Hf$_{2}$PtCu, film with its surfaces parallel to the (110) planes, ≈9 Å thick, Cu → Mn substitution at the outermost Cu sites by DFT-PBE -> vacuum work function 3.94 eV
InGaAlAs$_{3}$, film with its surfaces parallel to the (11-20) planes, with a thickness of about 8 Å, orientation given in the ordered crystal's own axes by r2SCAN+D4 -> ionization potential (IP) 5.33 eV
Sn$_{2}$SiGeO$_{8}$ in Immm, #71, neutral Sn vacancy ($\mathrm{V_{Sn}}$), simulation box of 24 atoms by PBEsol0 (remark: doubtful: the moment doesn't fit the electron count, so bands are partly filled on this k-mesh) -> computed largest E$_{g}$ near the Fermi energy 1.474 eV, computed energy gap between occupied and unoccupied states 0.000 eV, total spin moment m$_{s}$ of the cell 2.999 μ_B, highest spin moment of any atom 0.555 μ_B
Cs2Se in Pnma, neutral Cs vacancy (4-fold site), 24-atom cell by PBEsol+D3 (remark: doubtful) -> total spin moment m$_{s}$ of the cell 0.494 μ_B, highest spin moment of any atom 0.153 μ_B